First-principles data

monocation [Zr(C₆H₅O₇)(H₂O)₅]⁺ in water solution, square antiprismatic, singlet, ligand bound by 1 alcohol O and 2 carboxyl O, protonated at carboxyl O; ligand, in any protonation state: citrate by ωB97M-V/SMD//B3LYP-D4 with no outer waters => Wiberg bond order from Zr to the ligand's alcohol O 0.81, lowest Wiberg bond order from Zr to the ligand's carboxyl O 0.51, highest Wiberg bond order from Zr to the ligand's carboxyl O 0.52, lowest Wiberg bond order from Zr to water 0.30, highest Wiberg bond order from Zr to water 0.35